Simulation summary

HSE06 run on BaBi₂Se₄ (R-3m, No. 166) finished: calculated minimum vertical gap between the valence and conduction bands = 1.13 eV
HSE06 run on BaFeN2 (Cmce) finished: calculated minimum vertical gap between the valence and conduction bands = 1.75 eV
HSE06 run on Rb2Mg3Mo6O16 (P-3m1) finished: calculated minimum vertical gap between the valence and conduction bands = 2.83 eV
HSE06 run on KCdAs (P4/nmm, No. 129) finished: calculated minimum vertical gap between the valence and conduction bands = 0.83 eV, calculated electronic band gap E_g with SOC included = 0.73 eV